Task: estimate the HSE06 result for O3PtZn (R3c, No. 161).
Answer: theoretical bandgap 2.46 eV

Task: estimate the r2SCAN, Reuss's bound at 300 K result for Ruddlesden-Popper Ba2SnO4 (I4/mmm).
Answer: r2SCAN Reuss-averaged bulk modulus at 300 K 103.7 GPa

Task: estimate the Boltzmann equation in r2SCAN+rVV10 result for Al2Ge4O11 (P-1, No. 2).
Answer: r2SCAN BTE coherent share of κ_lat at 300 K 15.00 %, r2SCAN Boltzmann-transport lattice thermal conductivity anisotropy (highest/lowest direction) at 300 K 1.98, κ_lat along the lowest-conductivity axis (T = 300 K, BTE, r²SCAN) 3.37 W/mK, mean fractional phonon linewidth at T = 300 K from r²SCAN Boltzmann transport calculations 3.90 % and isotropically averaged lattice contribution to the thermal conductivity at 300 K (vdW-corrected r2SCAN) 5 W/mK

Task: estimate the r2SCAN, Reuss's bound at 300 K result for Cu2SSe2Si (Cmc21, No. 36).
Answer: r2SCAN Reuss-averaged bulk modulus at 300 K 72.7 GPa

Task: estimate the r2SCAN+U result for Li5Fe7O12 (C2).
Answer: largest local moment 3.94 μB, magnetization 0.00 T and min(E_non-FM) − EFM -126 meV per magnetic atom

Task: estimate the QSGW with the vertex result for BeGeP2 (I-42d).
Answer: quasiparticle band gap from QSGW including vertex corrections 1.87 eV and minimum direct band gap from QSGW with vertex corrections 2.14 eV

Task: estimate the PBEsol result for In4Mg2Ti (Cmmm, No. 65).
Answer: bulk modulus K 57 GPa

Q: What does r²SCAN give for N8Ti7W (Fm-3m, No. 225)?
A: The ΔEf is -1.71 eV atom⁻¹.

Q: What does r²SCAN give for CNZr2 (R-3m, No. 166)?
A: The resistivity ρ at 300 K is 12.8 uOhm cm.

Task: estimate the HSE06 result for Al4Ga2O9 (P-3c1, No. 165).
Answer: theoretical bandgap 6.67 eV

Task: estimate the r2SCAN+rVV10 result for a ClF2IPb2(001) slab (P4/nmm, No. 129).
Answer: VBM depth below vacuum 6.84 eV

Q: What does AMSET without the carriers' screening of phonons (r2SCAN's bands fitted to HSE06's, with spin-orbit coupling) give for AgZnGaS3 (Cm)?
A: The AMSET p-type PF_best/PF_worst at 300 K and the optimal doping for the best axis is 39.0, the (S²σ)_max for hole doping along the highest-PF axis (AMSET, T = 300 K) is 14.6 μW/(cm K²), the AMSET-predicted p-type electrical conductivity at a carrier density of 10¹⁹ cm⁻³ and T = 300 K is 18 S/cm and the hole drift mobility μ computed using AMSET at a carrier density of 10¹⁹ cm⁻³ and 300 K is 11 cm²/Vs.

Task: estimate the r²SCAN result for Ca3Ag2Al7 (R-3m).
Answer: ΔEf -0.34 eV atom⁻¹

Q: What does r2SCAN+rVV10 give for the (151) surface of Mn3Pd7 (Cmmm)?
A: The work function φ is 4.77 eV.

Task: estimate the ensemble Monte Carlo (on r2SCAN's valleys corrected by HSE06) result for Mg3Ga2Se6 (C2) (bands: hse06, direction: fastest, kelvin: 300, field: 100, length: 50).
Answer: average electron velocity over the first 50 nm at 100 kV/cm 1.96 10⁷ cm/s and Monte Carlo electron mobility along the field 400 cm²/Vs

Q: What does r2SCAN+rVV10 give for ordered Cd0.2Zn0.8Se (I-4, No. 82) (temperature: 300)?
A: The c-axis lattice thermal conductivity at 300 K from the Boltzmann transport equation with r2SCAN is 7.60 W/mK.